We ran r²SCAN+U, with HSE06's ε∞ on Na3CaFe2(PO4)3 in C2/c and found that its ε(0) is 10.4. We ran r²SCAN on SrHf(BO$_{3}$)$_{2}$ in R-3, rhombohedral and found that its ε(0) is 10.8. We ran r²SCANh on Cs$_{2}$LiTaO$_{4}$ in Pca2$_{1}$, orthorhombic and found that its ε(0) is 9.5. We ran r²SCANh on Cs2MgCdAu2Te4 in C222 and found that its ε(0) is 10.2. We ran r²SCAN+rVV10 on Zr3SeS5 in Pmn21 and found that its ε(0) is 32.5. When Fe$_{2}$TaO$_{5}$ in P-1, triclinic is calculated with r²SCAN+U, with HSE06's ε∞, the ε(0) is 46.8. When rhombohedral LaGaO$_{3}$ in R-3c, rhombohedral is calculated with r²SCANh, the ε(0) is 29.3. In the lab, LaGaO3 (phase not stated) shows a static permittivity of 26 (single crystal, at 500 GHz). When GaAlO3 in Cc is calculated with r²SCAN, the ε(0) is 6.0. When LiScTi$_{2}$O$_{6}$ in R-3, rhombohedral is calculated with PBE0, the ε(0) is 24.4. We ran r²SCAN0 on CsAlO2 in I4/mmm and found that its ε(0) is 6.0. When Ba2CuO3 in Immm is calculated with r²SCAN+U, with PBEsol+U's ε∞, the ε(0) is 19.1. When MgWO$_{4}$ in P-1, triclinic is calculated with r²SCAN+U, the ε(0) is 14.3. When MgWO4 (P2/c) is measured, the static permittivity is 18 (298 K, eps11 component, 5-500 kHz). We ran r²SCAN+U, with HSE06's ε∞ on CrNbO$_{4}$ in P2/c, monoclinic and found that its ε(0) is 23.7. In the lab, CrNbO4 (P42/mnm) shows a static permittivity of 22 (ceramic, at 4 GHz). We ran r²SCANh on Li$_{5}$Nb$_{5}$WO$_{18}$ in P1, triclinic and found that its ε(0) is 20.3. We ran r²SCAN on CsTaB$_{2}$O$_{6}$ in Pmn2$_{1}$, orthorhombic and found that its ε(0) is 14.1. We ran r²SCAN+U, with HSE06's ε∞ on Fe$_{2}$VO$_{5}$ in C2/c, monoclinic and found that its ε(0) is 31.6.